First-principles data

Ti2Fe [No. 139], (110) biaxial strain, ε = +1% by WC -> average DOS within approximately ±0.2 eV of the Fermi level 1.249 states/eV per atom, avg. Fermi velocity vF 2.332 10⁵ m/s
Cu5Co3Ni6 [No. 8] by EAM (force field) -> K0 141 GPa
Ba2Ca2AsBiS [No. 107] by DFT-HSE06 -> me* 0.26 mₑ
ordered Mg0.5Cd0.5S0.5Se0.25Te0.25 [No. 38] by DFT (LDA) -> reciprocal of the direction-averaged inverse hole effective mass 0.388 mₑ
TiVSn2S8 [No. 164], (0001) biaxial strain, ε = -3.6% by LDA (VWN) -> average DOS within approximately ±0.4 eV of the Fermi level 0.309 states/eV per atom, spin polarisation of the electronic states near the Fermi level 35.21 %, max. atomic spin moment ms 0.952 μB
ZnCuAl4O8 [No. 216], at 8 GPa by MACE-MPA-0 (machine-learned potential) -> volume per atom 9.4 Å^3/atom
ZnAlNSe [No. 160] by DFT-HSE06 -> volume per atom 15.6 Å^3/atom
GeF4 [No. 15], (010) biaxial strain, ε = +1% by HSE06+D3 -> d_max from F to its first coordination shell 1.690 Å, strain perpendicular to the (010) plane -0.643 %
Pb3AsClBr2 [No. 123] by DFT (LDA) -> Hill-averaged Poisson ratio 0.302, longitudinal sound velocity vl (polycrystalline) 3.248 km s⁻¹, aggregate shear-wave velocity VS 1.730 km s⁻¹, Debye temperature ΘD from the average sound velocity 183.2 K
Ca2Ir3As4 [No. 99], +0.75% uniaxial strain parallel to [001] by DFT-r2SCAN -> average transverse strain -0.206 %
Sn2Pb3STe4 [No. 12] by DFT-r2SCAN -> calculated energy band gap 0.54 eV
Ca2ZnGe [No. 225], at the lattice parameters of Ca2ZnSn by PET-OMat-S (machine-learned potential) -> isotropic shear modulus μ (Hill approximation) 22.57 GPa, VRH-averaged elastic modulus E 52.70 GPa, second-order elastic constant C11 59.28 GPa, second-order elastic constant C12 9.98 GPa, second-order elastic constant C44 21.28 GPa, Hill-averaged Poisson ratio 0.168